First-principles data

Crystal; Symmetry; Functional; Remark; Excess enthalpy over a mechanical mixture of Cmmm Fe₅Sn and Cmmm Fe₅Si [meV per atom]
monoclinic ordered Fe₅Sn₀.₅Si₀.₅; C2/m, #12; DFT-r2SCAN; doubtful: it includes the strain energy of another functional's geometry; 22.67